When a neutral F vacancy in Cs3RhF6 (R-3) (30-atom cell) is calculated with DD-r²SCANH, the calculated widest DOS gap near the Fermi level E<sub>F</sub> is 6.162 eV, the calculated energy gap between occupied and unoccupied states is 6.162 eV, the total spin moment per cell is 1 Bohr magnetons and the maximum site-projected spin moment is 0.822 Bohr magnetons.

We ran HSE06 on a neutral F vacancy in SrSnF<sub>6</sub> (P312, #149) (24-atom simulation cell) and found that its calculated widest DOS gap near the Fermi level E<sub>F</sub> is 3.953 eV, its calculated energy gap between occupied and unoccupied states is 2.086 eV, its total spin moment per cell is 1 Bohr magnetons and its maximum site-projected spin moment is 0.399 Bohr magnetons.